Computed values

According to mBJ, Ca3Se2S [Pm] has a hole effective mass mh* harmonically averaged over directions of 0.695 m_0.
At the DFT-PBEsol level, TaGaPb4O8 [Cmmm] (under 2 GPa) shows a conduction-band effective mass of 0.33 m_0.
At the DFT-HSE06 level, Al4Cu2WNb [C222] (P-4m2 ordering) shows a computed E_gap of 0.00 eV.
According to DFT-PBEsol, Pd6TiSc [P4/mmm] has an average volume per atom of 14.9 Å³ per atom.
At the evGW0@PBEsol level, Pt2ZrSe6 [C2/m] (-2.4% equibiaxial strain in (001)) shows a computed E_gap of 1.02 eV.
At the SevenNet-l3i5 (machine-learned potential) level, Al2Cu2Pd2TiZr [P-4m2] shows a lowest optical phonon frequency at Γ (imaginary shown as negative) of -31.16 1/cm.
At the DFT (LDA) level, Fe2WCSn [P4/mmm] (-2% equibiaxial strain in (001)) shows a magnetic moment of 0.29 μ_B/atom.
At the SCAN level, ZrTa2Fe3 [P4/mmm] (+2.4% biaxial strain in the (001) plane, other dimensions held) shows an electronic density of states near the Fermi level (within about 0.2 eV) of 0.595 states/eV per atom, a spin polarisation of the electronic states near the Fermi level of 48.86 % and a maximum local spin moment of 1.412 μ_B.